First-principles data

HSE06 predicts that a defect pair of a titanium dopant on a hafnium site and a calcium dopant on a hafnium site in monoclinic hafnium(IV) oxide (remark: the host may rearrange around Ca_Hf–Ti_Hf(0)) has a magnetic moment (q = 0) of 0 μ_B.